Simulation summary

## hexagonal GeSb4Te7 (P-3m1), neutral missing tellurium atom (v_{Te}) (site 1 of 4), 36-atom cell
rev-vdW-DF2 results
computed E_gap (HOMO-LUMO): 0.082 eV